Calculated properties

- NiAl3 [Pmmm]: r2SCAN density of states within about 0.4 eV of the Fermi level 0.393 states/eV per atom
- MnCoPt6 [P4/mmm, No. 123], v_Pt (q = 0) defect (next to 4 Mn and 8 Pt), supercell size: 32 atoms: PBEsol (remark: not the ground state) density of states within about 0.4 eV of the Fermi level 1.139 states/eV per atom, spin polarisation near the Fermi level -19.88 %, largest spin moment on one atom 3.794 μB
- InAl2P2Sb [P3m1, No. 156], (11-20) slab, 8.1 Å thick: HSE12 theoretical band gap 1.56 eV
- Ca2CuO3 [Immm], P substituting for Cu, 1 in 5: r2SCAN substitution energy -1.64 eV
- ZrTi2V3C6 [P-1, No. 2], Va_C (q = 0) defect (next to 2 Ti, 3 V and 1 Zr), 24-atom host supercell, chemical potentials taken from the elemental phases: r2SCAN defect formation energy 0.41 eV
- stannite Cu2ZnSnSe4: HSE06 theoretical widest gap near the Fermi level 0.617 eV, theoretical gap between filled and empty levels 0.617 eV; vs experiment: Cu2ZnSnSe4 (kesterite, I-4): band gap = 1.0 eV (approximate value)
- K2SnSeTe [P2_1/m, No. 11]: r2SCAN-L hole mass (harmonic mean over directions) 0.504 m_e
- Nb3WMo2, (010) thin film, thickness ≈ 8 Å, indexed as {100} in the underlying tetragonal cell, Re substituted for the outermost Mo: PBEsol work function 4.00 eV
- AuCu2Zn [I4/mmm]: r2SCAN+SOC density of states within about 0.2 eV of the Fermi level 0.277 states/eV per atom, mean Fermi velocity 11.70 10⁵ m/s
- Ca2Ag [I4/mmm, No. 139], (100) slab, 3.7 Å thick: r2SCAN surface energy 0.74 J/m2
- TaW3Se7Te [P3m1, No. 156], Bi_Te defect, substitution level 1/4: r2SCAN+rVV10 density of states within about 0.4 eV of the Fermi level 0.174 states/eV per atom
- Ti6Al7 [R-3m, No. 166], Zn_Al defect (6-fold site), substitution level 1/28: MACE-MPA-0 (machine-learned potential) substitution energy 0.15 eV
- V5Co [Cmmm, No. 65], (010) slab, 12.2 Å thick: HSE06 density of states within about 0.2 eV of the Fermi level 0.735 states/eV per atom
- Pt3CuAl2 [P4/mmm, No. 123]: HSE06 density of states within about 0.4 eV of the Fermi level 0.240 states/eV per atom
- V3CoNi2 [P4/mmm, No. 123], (101) slab, 9.8 Å thick: HSE06 density of states within about 0.2 eV of the Fermi level 0.721 states/eV per atom
- MgNiP [P6_3/mmc, No. 194], B_P defect, substitution level 1/8: PBEsol+DMFT largest lasting moment of a d shell in the paramagnet 0.100 μB, largest instantaneous moment of a d shell 0.973 μB
- Ca2TiO4 [Fddd, No. 70], v_O (q = 0) defect, supercell size: 28 atoms: HSE06 theoretical widest gap near the Fermi level 3.314 eV, theoretical gap between filled and empty levels 2.146 eV
- CdZnGeO4 [Cm, No. 8], v_Ge (q = 0) defect (6-fold site), 28-atom host supercell, chemical potentials taken from the elemental phases: HSE06 (remark: doubtful: it includes the strain energy of another functional's geometry) defect formation energy 11.20 eV
- CuGa2AsS2 [I-4m2, No. 119], In_Ga defect, substitution level 1/10: HSE06 theoretical gap between filled and empty levels 1.145 eV
- Hf7NbRh2Zn2 [P4mm], middle pair: HSE06 density of states within about 0.4 eV of the Fermi level 0.486 states/eV per atom
- LiScIrSb [F-43m, No. 216], (110) slab, 9.0 Å thick: r2SCAN mean distance to the nearest neighbour 2.659 Å, distance between the film's outermost nuclei 9.825 Å, shortest distance between two atoms 2.555 Å
- Hf3GeO8 [I-42m, No. 121], Lu_Hf defect (8-fold site), substitution level 1/12: v2-sregTM (remark: doubtful: the moment doesn't fit the electron count, so bands are partly filled on this k-mesh) net spin moment of the cell 0.833 μB, largest spin moment on one atom 0.056 μB
- CaP2 [P21/m]: r2SCAN (remark: doubtful: the cells may differ in a second way, such as a distortion that only some of them made, so their differences needn't come from the stated change) lattice constant c 8.406 Å
- ZrAuGa [P-6m2, No. 187], (11-20) slab, 6.5 Å thick: r2SCAN surface energy 1.77 J/m2
- SrCaNI [R3m, No. 160], v_Sr (q = 0) defect, supercell size: 28 atoms: SOGGA net spin moment of the cell 2 μB, largest spin moment on one atom 0.364 μB
- CoCu2Al4 [Cm, No. 8], (010) slab, 4.1 Å thick: PBEsol theoretical band gap 0.00 eV
- In3Se4 [P-43m, No. 215], P_Se defect, substitution level 1/16: optPBE-vdW (remark: doubtful: it includes the strain energy of another functional's geometry) substitution energy 0.29 eV
- Mg2Ir3Zn6 [C2/m, No. 12], (001) slab, 9.5 Å thick: HSE06 density of states within about 0.2 eV of the Fermi level 0.268 states/eV per atom
- Nb4N5 [I4/m, No. 87], (100) slab, 6.8 Å thick: HSE06 work function 2.84 eV
- La2Au2Ga [P4/mbm]: PBEsol density of states within about 0.4 eV of the Fermi level 0.702 states/eV per atom
- Co12HfTiSi8 [P-6m2, No. 187]: r2SCAN-L volume 11.6 Å³/atom
- CoNiCu3 [I4mm, No. 107]: PET-OMat-S (machine-learned potential) energy of formation 0.04 eV/atom